{"formula": "GaRh₆Ti", "sg": "P4/mmm", "xc": "r2SCAN", "bulk modulus [GPa]": 246}
{"formula": "TaVRh6", "sg": "P4/mmm", "xc": "r2SCAN", "bulk modulus [GPa]": 283}
{"formula": "TiPd5Al2", "sg": "I4/mmm", "xc": "r2SCAN", "bulk modulus [GPa]": 182}
{"formula": "Au₄Sb", "sg": "I4/m", "xc": "r2SCAN", "bulk modulus [GPa]": 123}
{"formula": "Al₂Zn₅Au₅", "sg": "R-3m", "xc": "r2SCAN", "bulk modulus [GPa]": 109}
{"formula": "Ba₅P₂OSe", "sg": "Cmc2₁", "xc": "r2SCAN+rVV10", "bulk modulus [GPa]": 30}
{"formula": "ScBi₂YO₆", "sg": "R3", "xc": "r2SCAN", "bulk modulus [GPa]": 66}
{"formula": "C₁₄H₁₀O₆U", "sg": "C2/m", "xc": "r2SCAN+rVV10", "bulk modulus [GPa]": 16}